At the r²SCAN+rVV10 level, β-Si3N4(10-10) with 4.5 NH2 and 4.5 NH per nm², after replacing 1.5 NH2 per nm² by F (1.32 nm² cell) (remark: from a provisional projection) shows a mean ICOHP of the intact back bonds to N before the modification (surface Si bonded to 1 F of the added atoms) of -8.15 eV and a mean ICOHP of the intact back bonds to N after the modification (surface Si bonded to 1 F of the added atoms) of -8.57 eV.

At the r²SCAN+rVV10 level, GaN(10-10), with one F on each top Ga and one H on each top N, after replacing 1.0 N per nm² by 3 F each (0.99 nm² cell) (remark: a rebuilt layer, which a real surface needn't reach; from a provisional projection) shows a mean ICOHP of the intact back bonds to N before the modification (surface Ga bonded to 1 F of the added atoms) of -5.69 eV and a mean ICOHP of the intact back bonds to N after the modification (surface Ga bonded to 1 F of the added atoms) of -6.12 eV.